Within r2SCAN+rVV10, tetragonal Ni$_2$Cu$_2$Al$_3$ [I4mm, #107] (remark: doubtful: it includes the strain energy of another functional's geometry) is found to have a formation energy of -0.4 eV/atom.